DFT-r2SCAN run on CaIn₂F₈ [C2/m, #12] finished: effective mass of holes in a direction inclined at 17° to [101̄] = 1.9 m0, effective mass of holes in a direction inclined at 10° to [101] = 27 m0, hole effective mass along [010] = 33 m0
DFT-r2SCAN run on Rb2GaF5 [P4/mmm] finished: valence-band hole effective mass within the ab plane = 13 m0
DFT-r2SCAN run on RbTl₂Np₃O₁₂ [R3̄m, #166] finished: valence-band hole effective mass within the ab plane = 1.8 m0, hole effective mass along the c axis = 1.6 m0
r²SCAN+rVV10 run on SmBrClF [R3m, #160] finished: valence-band hole effective mass within the ab plane = 2.5 m0, hole effective mass along the c axis = 1.3 m0